Simulation summary

Q: What does DFT (r2SCAN) give for Cu2AsPO7 (Cm)?
A: The modulus of elasticity in shear is 46.5 GPa, the Young modulus is 120 GPa, the Poisson's ratio ν is 0.29, the volumetric mass density is 4.49 g/cc, the bulk modulus B is 78.2 GPa and the elastic anisotropy index Aᵁ is 2.4.

Task: estimate the DFT (r2SCAN) result for Cu2NiS3 (Imm2).
Answer: nearest-neighbour Ni–S distance 2.17 angstrom and nearest-neighbour Cu–S distance 2.24 angstrom

Task: estimate the r²SCAN shifted to the HSE06 gap result for PrPtF7 (P21/c, #14).
Answer: refractive index in the long-wavelength limit 1.60, high-frequency dielectric constant ε∞ 2.57, optical constant n at 589 nm 1.62, static electronic birefringence 0.015, birefringence at 589 nm 0.016 and Abbe number 49

Task: estimate the DFT (r2SCAN) result for ScGe2TaO8 (I-4m2, #119).
Answer: energy above the ground-state hull 76 meV per atom, E_coh per atom 6.11 eV per atom, volumetric mass density 6.18 g/cc and formation energy E_f calculated with spin–orbit coupling (SOC) -2.571 eV per atom

Q: What does DFT (r2SCAN) give for CaMg2Zn3 (P63/mmc, #194)?
A: The incompressibility is 47 GPa.

Q: What does DFT (r2SCAN) give for Zr2As (I4/mmm, #139)?
A: The nearest-neighbour Zr–As distance is 2.78 angstrom and the shortest Zr–Zr bond length is 2.79 angstrom.

Task: estimate the r²SCAN+U result for Rb2WClF6 (P1, #1).
Answer: electron effective mass mn* (density of states) 9.4 m_0, conduction band effective density of states Nc at room temperature 7.3e+20 cm⁻³, spacing of the two lowest conduction bands in the spin channel of the CBM 0.01 eV, absolute energy difference between the majority- and minority-spin conduction band edges 0.47 eV, density-of-states mass md* for holes 15 m_0 and NV (300 K) 1.5e+21 cm⁻³

Task: estimate the DFT (r2SCAN) result for Zr3RuO (Cmcm, #63).
Answer: incompressibility 167 GPa

Task: estimate the r²SCAN+U result for xanthiosite (trinickel bis(arsenate)).
Answer: largest sphere-integrated spin magnetic moment 1.71 μ_B and relative energy of the lowest-lying non-altermagnetic spin structure (lowest altermagnet taken as zero) -2.0 meV per magnetic atom

Q: What does DFT (r2SCAN) give for SrRhPdSnSb (P4/nmm, #129)?
A: The Rh-site μ_spin magnitude (incl. SOC) is 0.22 μ_B.

Task: estimate the hybrid DFT (HSE06) result for Ag2ZnF8 (P21/c, #14).
Answer: theoretical VBM–CBM gap 2.9 eV

Q: What does DFT (r2SCAN) give for Sc13Sn2 (P-1, #2)?
A: The Fermi-level density of states g(EF) in the presence of SOC is 1.05 per eV per atom.